Calculated properties

| Formula | Space group | Theory | Result |
|---|---|---|---|
| LiSi2As3 | Imm2 | DFT-PBEsol | shear modulus (Hill average) 25.00 GPa; Young's modulus (Hill average) 65.06 GPa; Poisson's ratio (Hill average) 0.301; longitudinal speed of sound in a polycrystal 4.848 km/s; transverse speed of sound in a polycrystal 2.587 km/s; elastic Debye temperature 310.3 K |
| lanthanum gold telluride (LaAuTe) | #129 | PET-OMat-S (machine-learned potential) | shear modulus (Hill average) 7.40 GPa; Young's modulus (Hill average) 21.24 GPa; elastic constant C11 66.33 GPa; elastic constant C12 54.62 GPa; elastic constant C13 44.97 GPa; elastic constant C33 73.34 GPa |
| Pb2Si2CGe3 | #8 | PET-OMAD-S (machine-learned potential) | shear modulus (Hill average) 28.98 GPa; Young's modulus (Hill average) 75.15 GPa; highest zone-centre vibration of the computed cell 681.6 cm⁻¹; Poisson's ratio (Hill average) 0.296; longitudinal speed of sound in a polycrystal 3.950 km/s; transverse speed of sound in a polycrystal 2.124 km/s |
| cubic perovskite CsMgCl3 | - | DFT (LDA) | shear modulus (Hill average) 25.22 GPa; Young's modulus (Hill average) 63.01 GPa; elastic constant C11 76.00 GPa; elastic constant C12 24.86 GPa; elastic constant C44 24.99 GPa |
| Li-Ti-Ru-Bi compound LiTiRuBi | #216 | PET-OMat-S+D3(BJ) (machine-learned potential) | shear modulus (Hill average) 49.55 GPa; Young's modulus (Hill average) 132.3 GPa; elastic constant C11 180.8 GPa; elastic constant C12 110.7 GPa; elastic constant C44 62.46 GPa; Poisson's ratio (Hill average) 0.336 |
| Zr-Ag-Al compound Zr2AgAl | #123 | EAM (force field) | shear modulus (Hill average) 20.66 GPa; Young's modulus (Hill average) 57.89 GPa; elastic constant C11 152.9 GPa; elastic constant C12 66.63 GPa; elastic constant C13 87.98 GPa; elastic constant C33 101.2 GPa |
| sodium scandium bismuth oxide (NaSc2BiO6) | #146 | MACE-MPA-0 (machine-learned potential) | shear modulus (Hill average) 54.31 GPa; Young's modulus (Hill average) 141.3 GPa; elastic constant C11 203.2 GPa; elastic constant C12 96.37 GPa; elastic constant C13 68.97 GPa; elastic constant C33 190.6 GPa |
| Nb-W-Mo compound NbW4Mo | #12 | MACE-MPA-0 (machine-learned potential) | shear modulus (Hill average) 132.1 GPa; Young's modulus (Hill average) 350.3 GPa; Poisson's ratio (Hill average) 0.326; longitudinal speed of sound in a polycrystal 5.718 km/s; transverse speed of sound in a polycrystal 2.904 km/s; elastic Debye temperature 381.9 K |
| KNaC2N2 | #15 | DFT-PBEsol | shear modulus (Hill average) 6.55 GPa; Young's modulus (Hill average) 17.56 GPa; highest zone-centre vibration of the computed cell 2099 cm⁻¹; Poisson's ratio (Hill average) 0.341; longitudinal speed of sound in a polycrystal 4.009 km/s; transverse speed of sound in a polycrystal 1.971 km/s |
| Cs2Li4BiSb | Pmm2 | MACE-MPA-0 (machine-learned potential) | shear modulus (Hill average) 11.47 GPa; Young's modulus (Hill average) 28.11 GPa; Poisson's ratio (Hill average) 0.226; longitudinal speed of sound in a polycrystal 2.897 km/s; transverse speed of sound in a polycrystal 1.724 km/s; elastic Debye temperature 176.1 K |
| Zr2MnCo6Sn3 | Immm | PET-OMat-S (machine-learned potential) | shear modulus (Hill average) 81.53 GPa; Young's modulus (Hill average) 206.0 GPa; Poisson's ratio (Hill average) 0.263; longitudinal speed of sound in a polycrystal 5.373 km/s; transverse speed of sound in a polycrystal 3.046 km/s; elastic Debye temperature 409.7 K |
| La-Ag-Zn compound LaAg2Zn | #166 | MACE-MPA-0 (machine-learned potential) | shear modulus (Hill average) 22.91 GPa; Young's modulus (Hill average) 61.55 GPa; elastic constant C11 99.14 GPa; elastic constant C12 49.84 GPa; elastic constant C13 51.23 GPa; elastic constant C33 87.23 GPa |
| In2Mg | I4/mcm | SevenNet-l3i5 (machine-learned potential) | shear modulus (Hill average) 7.20 GPa; Young's modulus (Hill average) 20.10 GPa; elastic constant C11 39.98 GPa; elastic constant C12 33.78 GPa; elastic constant C13 24.84 GPa; elastic constant C33 43.78 GPa |
| GeSi4C4Sn | #82 | PET-OMat-S+D3(BJ) (machine-learned potential) | shear modulus (Hill average) 122.2 GPa; Young's modulus (Hill average) 291.4 GPa; elastic constant C11 291.7 GPa; elastic constant C12 77.70 GPa; elastic constant C13 102.2 GPa; elastic constant C33 273.7 GPa |
| CdHg2ZnTe2S2 | #38 | DFT-PBEsol | shear modulus (Hill average) 15.73 GPa; Young's modulus (Hill average) 42.80 GPa; highest zone-centre vibration of the computed cell 260.0 cm⁻¹; energy of mixing from CdHg2ZnTe4 and CdHg2ZnS4 in the Amm2 structure 41.62 meV/atom; Poisson's ratio (Hill average) 0.361; longitudinal speed of sound in a polycrystal 3.286 km/s |
| Mg6S5Se | #12 | PET-OMAD-S (machine-learned potential) | shear modulus (Hill average) 49.43 GPa; Young's modulus (Hill average) 118.9 GPa; Poisson's ratio (Hill average) 0.203; longitudinal speed of sound in a polycrystal 6.664 km/s; transverse speed of sound in a polycrystal 4.070 km/s; elastic Debye temperature 511.9 K |